Calculated properties

Mn3Ir3CrV (P-6m2), uniaxial strain ∥ [11-20]: +2% by DFT-PBEsol => mean lateral strain ε_lat -0.555 %
CdRh3Ca2 (R-3m) by DFT-r2SCAN => N(E) within ~0.2 eV of EF 0.805 states/eV per atom